When lithium bicarbonate in P-1, no. 2 is calculated with r²SCAN+rVV10 shifted to the HSE06 gap, the refractive index in the long-wavelength limit is 1.52, the electronic dielectric constant is 2.33, the refractive index at 589 nm is 1.54, the double refraction at long wavelengths is 0.240, the birefringence Δn at 589 nm is 0.249 and the Abbe's number is 74.